First-principles data

We ran r2SCAN on Al2Cs26P6Te7 (No. 147) and found that its formation energy from the elements is -0.86 eV atom⁻¹. We ran r2SCAN+rVV10 on FeS (No. 189) and found that its shear modulus is 30 GPa and its tensile modulus is 81 GPa. We ran r2SCAN on BeB9O16H3 (No. 1) and found that its B_0 is 145 GPa. We ran r2SCAN+rVV10 on WMg2Se4 (No. 26) and found that its formation energy from the elements is -1.01 eV atom⁻¹. As measured, VSbO4 (P42/mnm) has a density of 5980 kg/m³. We ran r2SCANh on VSbO4 (No. 109) and found that its calculated minimum direct band gap is 2.06 eV, its crystallographic density D_x is 6.01 g/cm³ and its formation energy with respect to competing phases is -20 meV/atom. When GaMn2NbC2 (No. 194) is calculated with r2SCAN, the max. atomic moment is 2.13 μ_B, the spontaneous magnetization is 0.00 T, the absolute DOS spin polarization at E_F is 0.00 % and the energy of the lowest non-ferromagnetic order relative to the ferromagnetic state is -26 meV per magnetic atom. We ran r2SCAN+rVV10 on ScNbF7 (Imma) and found that its magnetic moment is 0.00 μB/atom. When MoCo3N4 (No. 121) is calculated with r2SCAN, the magnetic moment is 0.00 μB/atom. When VMn2I6 (No. 58) is calculated with r2SCAN+U+rVV10, the shear modulus is 17 GPa and the tensile modulus is 43 GPa. We ran r2SCAN on PdScAs (No. 216) and found that its magnetic moment is 0.00 μB/atom. Measurements on Al2O3 (phase not stated) find a mean surface energy of 0.905 J/m² (polycrystal). We ran r2SCAN on the (010) surface of Al2O3 (Pna21) and found that its surface energy σ is 1.92 J m⁻². When KAsTeO6 (No. 149) is calculated with r2SCAN+rVV10, Reuss's bound at 300 K, the B_R (300 K, r2SCAN) is 48.0 GPa.